Crystal & Space group & System & Theory & Result \\
\hline
Cd2Zn5S5Te2 & R3m & Cl substituting for S (site 1 of 5), 1 in 15 & r²SCAN+D3(BJ)-ATM & theoretical widest gap near the Fermi level 0.579 eV; theoretical gap between filled and empty levels 0.000 eV \\
rhombohedral bismuth ferrite & - & $\mathrm{Li_{Fe}}$, sublattice concentration 1/8 & HSE06 hybrid DFT & theoretical widest gap near the Fermi level 1.908 eV; theoretical gap between filled and empty levels 0.000 eV; net spin moment of the cell 3 μB; largest spin moment on one atom 4.123 μB \\